First-principles data

DFT (r2SCAN) gives Ba2In2O5 (barium indate) in Ima2, No. 46 (+1% biaxial strain in the (001) plane) a longest In bond length in the first coordination shell of 2.347 angstrom and a strain perpendicular to the (001) plane of -0.818 %.

DFT (PBEsol) predicts that Ca2Au2CoNiP4 in C222, No. 21 (remark: doubtful: the cell isn't fully relaxed) has an incompressibility of 112 GPa.

GAM predicts that ordered In0.5Ga0.5As0.75Sb0.25 in P3m1, No. 156 (at 1.5 GPa) (remark: without LO-TO splitting) has a highest optical phonon frequency at Γ of 239 cm⁻¹.

hybrid DFT (HSE06) gives CoAgSn4 in P4/mmm, No. 123 a cell volume per atom of 22 Å3/atom.

PET-OMat-S (machine-learned potential) predicts that Na8Se3S in Pm-3m has a formation energy per atom of -1.1 eV atom⁻¹.

hybrid DFT (HSE06) gives In2AlGaNAs3 in Cm, No. 8 a density of 5.419 g cm⁻³, a mean nearest-neighbour (NN) spacing of 2.214 angstrom, a cell parameter a of 7.849 angstrom, a lattice parameter b of 7.967 angstrom, a unit cell dimension c of 6.783 angstrom and a conventional unit-cell parameter β of 125.3 deg.

GW (G₀W₀@r2SCAN) predicts that CaMg3Se4 in Cm, No. 8 (at 3 GPa) has a calculated direct band gap of 3.510 eV.

vdW-DF2 gives CaB2GeO6 in R-3, No. 148 a CBM effective mass of 0.98 m0.